UWC2 (space group Pnma), (001) surface, 11.0 Å film; HSE; theoretical band gap E_g 0.00 eV
MgLa2SiO6 (space group I4/m), (100) surface, 8.0 Å film; HSE; theoretical band gap E_g 5.17 eV
cadmium germanium nitride (space group I-42d); r²SCAN; theoretical band gap E_g 1.23 eV
Hf₂ZrSe₆ (space group C2/m); rev-vdW-DF2; theoretical band gap E_g 0.27 eV
SnZnGe₂O₆(001) surface (space group C2/c), 10.6 Å slab; GGA-PBEsol; theoretical band gap E_g 2.47 eV
Ir₂RhAl₈ (space group Immm); HSE12s; theoretical band gap E_g 0.00 eV
HfZr2NbN4 (space group P4/mmm), (110) surface, 4.5 Å film; GGA-PBEsol; theoretical band gap E_g 0.00 eV
Hf₂CN(100) surface (space group P4/nmm), 6.4 Å slab; HSE03+SOC; theoretical band gap E_g 0.00 eV
TaVSi₂As₂ (space group P4mm); HSE; theoretical band gap E_g 0.00 eV
RbLiZnO₂(100) surface (space group I-4m2), 7.0 Å slab; HISS; theoretical band gap E_g 3.78 eV
RbTlI₂(11-20) surface (space group R3m), 14.7 Å slab; HSE; theoretical band gap E_g 3.68 eV
BaPtGaPbGe (space group Aem2); GGA-PBEsol; theoretical band gap E_g 0.00 eV